According to r²SCAN+rVV10, Ag3ReBr6Cl2 [C2/m] has a DOS at E_F with SOC of 0.37 per eV per atom.
According to r²SCAN+U, YWO4 [Cmmm] has a number of 4d electrons per yttrium atom in filled states of 1.1, a band center ε_4d − E_VBM of occupied Y states of -4.22 eV, a number of 5d electrons per tungsten atom in filled states of 3.2, a band center ε_5d − E_VBM of occupied W states of -4.43 eV, a number of 2p electrons per oxygen atom in filled states of 4.9 and a band center ε_2p − E_VBM of occupied O states of -3.58 eV.
According to r2SCAN, Ca2LaAl9 [R-3m] has a C_abs/V of a small sphere in water (400–700 nm) of 12 μm²/μm³ and a C_abs/V of a small sphere in water (700–1350 nm) of 3.2 μm²/μm³.
At the r²SCAN+rVV10 level, C16H14N3O4Re [P2_1] shows a convex hull distance ΔE_hull of 240 meV per atom, a cohesive energy of the solid of 5.19 eV atom⁻¹, a mass per unit volume of 2.05 g/cm3 and a heat of formation with spin-orbit effects included of -0.192 eV atom⁻¹.